Calculated properties

monoclinic HfO2, Rh in an interstitial position, charge +2, spin 1/2, about Ci symmetry, nucleus: Hf with 7 O at 2.04 to 2.24 Å, 7.03 Å from the atom with the most spin, mean of 2 alike | PBEsol on HSE06 geometries | site spin magnetisation (Voronoi-cell integration) 0.001 electrons
Ge, Bi-vacancy complex, at the measured lattice, charge -2, spin 1/2, about Cs symmetry, nucleus: Ge with 4 Ge at 2.45 to 2.48 Å, 4.26 Å from the atom with the most spin, mean of 2 alike | PBEsol on HSE06 geometries (remark: probably depends on the cell's size; sensitive to the k-mesh) | site spin magnetisation (Voronoi-cell integration) 0.026 electrons
beta-Si3N4 (P63/m), Si on N's site next to Ti on Si's site, charge 0, spin 1/2, on the N site with 3 Si at a mean 1.73 Å, about Cs symmetry, nucleus: Si with 3 N at 1.73 to 1.82 Å and 1 Ti at 2.32 Å, 2.32 Å from the atom with the most spin | DD-PBE0 on HSE06 geometries | site spin magnetisation (Voronoi-cell integration) 0.023 electrons
GaP, Ru-on-Ga substitution, charge -1, spin 1, about C3v symmetry, nucleus: Ga with 4 P at 2.37 to 2.38 Å, 3.84 Å from the atom with the most spin, mean of 3 alike | HSE (remark: the ground state is unsure) | site spin magnetisation (Voronoi-cell integration) 0.020 electrons | PAW-sphere s spin population of the atom 0.008 electrons | spin-up minus spin-down p occupation in the atom's PAW sphere 0.010 electrons | d-orbital spin population in the atom's PAW sphere 0.002 electrons
C-type Y2O3, Sb-on-Y substitution, charge +1, spin 1/2, on the Y site with 6 O at a mean 2.28 Å, about C3 symmetry, nucleus: Y with 6 O at 2.27 to 2.31 Å, 5.3 Å from the atom with the most spin, mean of 3 alike | DD-PBE0 on HSE06 geometries (remark: this charge is never the stable one) | site spin magnetisation (Voronoi-cell integration) 0.001 electrons
HfZrO4 (Pc), Cr on Hf's site, polar orthorhombic phase, Hf and Zr in alternate (001) planes, charge -2, spin 2, about C1 symmetry, nucleus: Zr with 7 O at 2.05 to 2.24 Å, 3.39 Å from the atom with the most spin | r²SCAN on HSE06 geometries | site spin magnetisation (Voronoi-cell integration) 0.006 electrons
Si, pair made of a substitutional Sn dopant and a substitutional S dopant, charge +1, spin 1/2, about C3v symmetry, nucleus: Si with 3 Si at 2.34 to 2.35 Å and 1 S at 2.41 Å, with the most spin, mean of 3 alike | DD-PBE0 on HSE06 geometries (remark: probably depends on the cell's size) | site spin magnetisation (Voronoi-cell integration) 0.112 electrons
3C-SiC (F-43m), Al on Si's site next to B on Si's site, 3C polytype, charge -1, spin 1/2, about Cs symmetry, nucleus: Si with 4 C at 1.88 to 1.90 Å, 1.89 Å from the atom with the most spin, mean of 2 alike | HSE | site spin magnetisation (Voronoi-cell integration) 0.005 electrons | PAW-sphere s spin population of the atom -0.002 electrons | spin-up minus spin-down p occupation in the atom's PAW sphere -0.004 electrons | d-orbital spin population in the atom's PAW sphere 0.008 electrons